First-principles data

AlAs5Ga2In2 (I-4m2), (100) surface, film thickness 8.2 Å | DFT-PBEsol | theoretical bandgap 0.90 eV